DFT results

We ran r2SCAN+rVV10 on 1T-cobalt ditelluride (remark: without LO-TO splitting) and found that its highest optical phonon frequency at Γ is 226 cm^-1.
We ran r2SCAN meta-GGA on Nb2Co2InSb (I-42d) (remark: signs depend on the cell's orientation) and found that its r63 is 1.62 pm/V and its r41 is 1.60 pm/V.
When Hf2MoO6 (P-1) is calculated with r2SCAN+U and HSE06, the ω_LO,max is 786 cm^-1.
We ran r2SCAN meta-GGA on Mg3NF3 (Pm-3m) and found that its energy above the hull (EAH) is 0.0 meV atom⁻¹, its cohesive energy (E_coh) is 4.61 eV per atom and its ρ is 3.21 g/cm^3. Experiment gives it a density of 3.18 g/cm³ (cubic, X-ray density, powder X-ray diffraction).
When ordered Sr0.5Ca0.5O2 (C2/m) is calculated with r2SCAN meta-GGA, the energy above the hull (EAH) is 37 meV atom⁻¹, the cohesive energy (E_coh) is 4.63 eV per atom and the ρ is 3.87 g/cm^3.
When ordered SiTe1.5S0.5 (Cm) is calculated with r2SCAN+rVV10 (remark: without LO-TO splitting), the highest optical phonon frequency at Γ is 519 cm^-1.
We ran r2SCAN meta-GGA on CuGaF6 (R-3) (for T = 600 K) and found that its upper cut-off frequency enclosing 50% of the integrated spectral thermal conductivity κ(ω) is 81 cm^-1 and its upper cut-off frequency enclosing 90% of the integrated spectral thermal conductivity κ(ω) is 191 cm^-1.
When perovskite LaErO3 is calculated with r2SCAN meta-GGA, the high-frequency edge of the phonon DOS is 630 cm^-1, the centroid of the phonon DOS is 273 cm^-1, the Debye temperature from the mean phonon frequency is 523 K, the largest gap in the vibrational density of states (VDOS) is 50 cm^-1, the zero-point energy (ZPE) is 50.7 meV atom⁻¹ and the specific isochoric heat capacity c_v at T = 298 K is 0.297 kJ/(kg K).